ωB97M-V//ωB97X-D3(BJ) gives gaseous Hf(NMe2)(OH)2⁻ (anion of: (dimethylamido)dihydroxohafnium) a ground-state multiplicity of 1.
ωB97M-V//ωB97X-D3(BJ) gives gaseous MoF2Cl2 (name: dichlorodifluoromolybdenum) a ground-state multiplicity of 3.